{"formula": "YKO2", "sg": "R-3m", "xc": "r2SCAN meta-GGA", "potassium electric field gradient (V_zz) [×10²¹ V/m²]": -4.04, "K quadrupolar asymmetry parameter η_Q": 0.00, "modulus of the potassium nuclear quadrupole coupling e²Qq/h [MHz]": 5.88, "highest nuclear quadrupole resonance frequency of potassium [MHz]": 2.94, "yttrium electric field gradient (V_zz) [×10²¹ V/m²]": 8.38, "Y quadrupolar asymmetry parameter η_Q": 0.00}
{"formula": "GaLaBa2Se5", "sg": "Cmc2_1", "xc": "r²SCAN+rVV10", "lanthanum electric field gradient (V_zz) [×10²¹ V/m²]": 1.68, "La quadrupolar asymmetry parameter η_Q": 0.49, "modulus of the lanthanum nuclear quadrupole coupling e²Qq/h [MHz]": 8.37, "highest nuclear quadrupole resonance frequency of lanthanum [MHz]": 1.75, "gallium electric field gradient (V_zz) [×10²¹ V/m²]": -5.30, "Ga quadrupolar asymmetry parameter η_Q": 0.10}
{"formula": "Hf3In3Al2", "sg": "P-62m", "xc": "r2SCAN meta-GGA", "hafnium electric field gradient (V_zz) [×10²¹ V/m²]": -31.2, "Hf quadrupolar asymmetry parameter η_Q": 0.24, "modulus of the hafnium nuclear quadrupole coupling e²Qq/h [MHz]": 2545, "highest nuclear quadrupole resonance frequency of hafnium [MHz]": 542, "indium electric field gradient (V_zz) [×10²¹ V/m²]": -7.73, "In quadrupolar asymmetry parameter η_Q": 0.43}
{"formula": "Ir4La2Ge3P", "sg": "P-4m2", "xc": "r2SCAN meta-GGA", "lanthanum electric field gradient (V_zz) [×10²¹ V/m²]": -2.05, "La quadrupolar asymmetry parameter η_Q": 0.10, "modulus of the lanthanum nuclear quadrupole coupling e²Qq/h [MHz]": 10.2, "highest nuclear quadrupole resonance frequency of lanthanum [MHz]": 2.19, "phosphorus electric field gradient (V_zz) [×10²¹ V/m²]": -2.33, "P quadrupolar asymmetry parameter η_Q": 0.00}
{"formula": "Zn2PbK2Se4", "sg": "C2/m", "xc": "r²SCAN+rVV10", "zinc electric field gradient (V_zz) [×10²¹ V/m²]": -3.84, "Zn quadrupolar asymmetry parameter η_Q": 0.41, "modulus of the zinc nuclear quadrupole coupling e²Qq/h [MHz]": 11.3, "highest nuclear quadrupole resonance frequency of zinc [MHz]": 3.30}
{"formula": "In3RhMg3", "sg": "P6_3/mmc", "xc": "r2SCAN meta-GGA", "magnesium electric field gradient (V_zz) [×10²¹ V/m²]": 1.97, "Mg quadrupolar asymmetry parameter η_Q": 0.11, "modulus of the magnesium nuclear quadrupole coupling e²Qq/h [MHz]": 9.49, "highest nuclear quadrupole resonance frequency of magnesium [MHz]": 2.84, "rhodium electric field gradient (V_zz) [×10²¹ V/m²]": -1.07, "Rh quadrupolar asymmetry parameter η_Q": 0.00}
{"formula": "Ni12MnHf3", "sg": "P4/mmm", "xc": "r2SCAN meta-GGA", "manganese electric field gradient (V_zz) [×10²¹ V/m²]": -0.23, "Mn quadrupolar asymmetry parameter η_Q": 0.00, "modulus of the manganese nuclear quadrupole coupling e²Qq/h [MHz]": 1.87, "highest nuclear quadrupole resonance frequency of manganese [MHz]": 0.560}
{"formula": "Sn4AuSr", "sg": "Cmcm", "xc": "r2SCAN meta-GGA", "strontium electric field gradient (V_zz) [×10²¹ V/m²]": 1.95, "Sr quadrupolar asymmetry parameter η_Q": 0.14, "modulus of the strontium nuclear quadrupole coupling e²Qq/h [MHz]": 14.4, "highest nuclear quadrupole resonance frequency of strontium [MHz]": 2.40}